Computed values

crystal, symmetry, method, remark, result
Ni2LuSi2, "I4/mmm, No. 139", PBEsol + Boltzmann transport, the same calculation in r2SCAN missed its lab check, "electrical resistivity due to phonon scattering at 673 K, current along a 44.3 μΩ-cm; ρph along the c axis at 673 K 25.2 μΩ-cm; average electrical resistivity over crystal directions at 673 K, phonon scattering only 35.4 μΩ-cm"
Rh3W, "P6_3/mmc, No. 194", PBEsol + Boltzmann transport, the same calculation in r2SCAN missed its lab check, "electrical resistivity due to phonon scattering at 673 K, current along a 46.4 μΩ-cm; ρph along the c axis at 673 K 38.4 μΩ-cm; average electrical resistivity over crystal directions at 673 K, phonon scattering only 43.4 μΩ-cm"
CuNiSb2, "P-3m1, No. 164", RPBE + Boltzmann transport, the same calculation in r2SCAN missed its lab check, "electrical resistivity due to phonon scattering at 673 K, current along a 21.8 μΩ-cm; ρph along the c axis at 673 K 39.6 μΩ-cm; average electrical resistivity over crystal directions at 673 K, phonon scattering only 25.6 μΩ-cm"
RuScSi, "Pnma, No. 62", RPBE + Boltzmann transport, the same calculation in r2SCAN missed its lab check; the mean free path is too short for Boltzmann transport to be reliable, "electrical resistivity due to phonon scattering at 673 K, current along a 323 μΩ-cm; ρph along the b axis at 673 K 104 μΩ-cm; ρph along the c axis at 673 K 184 μΩ-cm; average electrical resistivity over crystal directions at 673 K, phonon scattering only 165 μΩ-cm"
AlB2, "P6/mmm, No. 191", PBEsol + Boltzmann transport, the same calculation in r2SCAN missed its lab check, "electrical resistivity due to phonon scattering at 673 K, current along a 12.4 μΩ-cm; ρph along the c axis at 673 K 10.4 μΩ-cm; average electrical resistivity over crystal directions at 673 K, phonon scattering only 11.6 μΩ-cm"
D022-TiGa3, I4/mmm, PBEsol + Boltzmann transport, the same calculation in r2SCAN missed its lab check, "electrical resistivity due to phonon scattering at 673 K, current along a 27.1 μΩ-cm; ρph along the c axis at 673 K 30.1 μΩ-cm; average electrical resistivity over crystal directions at 673 K, phonon scattering only 28.0 μΩ-cm"
Ag2SrSi2, "I4/mmm, No. 139", r2SCAN + Boltzmann transport, this method missed its lab check, "electrical resistivity due to phonon scattering at 673 K, current along a 29.2 μΩ-cm; ρph along the c axis at 673 K 18.8 μΩ-cm; average electrical resistivity over crystal directions at 673 K, phonon scattering only 24.7 μΩ-cm"
tetragonal Mo5Si3, -, PBEsol + Boltzmann transport, the same calculation in r2SCAN missed its lab check; the mean free path is too short for Boltzmann transport to be reliable, "electrical resistivity due to phonon scattering at 673 K, current along a 101 μΩ-cm; ρph along the c axis at 673 K 114 μΩ-cm; average electrical resistivity over crystal directions at 673 K, phonon scattering only 105 μΩ-cm"
MnP-type RhSi, -, RPBE + Boltzmann transport, the same calculation in r2SCAN missed its lab check, "electrical resistivity due to phonon scattering at 673 K, current along a 579 μΩ-cm; ρph along the b axis at 673 K 65.8 μΩ-cm; ρph along the c axis at 673 K 182 μΩ-cm; average electrical resistivity over crystal directions at 673 K, phonon scattering only 134 μΩ-cm"
FeB-type TiB, -, PBEsol + Boltzmann transport, the same calculation in r2SCAN missed its lab check, "electrical resistivity due to phonon scattering at 673 K, current along a 65.6 μΩ-cm; ρph along the b axis at 673 K 25.4 μΩ-cm; ρph along the c axis at 673 K 57.8 μΩ-cm; average electrical resistivity over crystal directions at 673 K, phonon scattering only 41.7 μΩ-cm"
RhTi2, "I4/mmm, No. 139", RPBE + Boltzmann transport, the same calculation in r2SCAN missed its lab check, "electrical resistivity due to phonon scattering at 673 K, current along a 25.1 μΩ-cm; ρph along the c axis at 673 K 46.6 μΩ-cm; average electrical resistivity over crystal directions at 673 K, phonon scattering only 29.7 μΩ-cm"
beta-MoB, Cmcm, r2SCAN with spin–orbit coupling + Boltzmann transport, the same calculation in r2SCAN missed its lab check, "electrical resistivity due to phonon scattering at 673 K, current along a 42.5 μΩ-cm; ρph along the b axis at 673 K 32.9 μΩ-cm; ρph along the c axis at 673 K 27.5 μΩ-cm; average electrical resistivity over crystal directions at 673 K, phonon scattering only 33.2 μΩ-cm"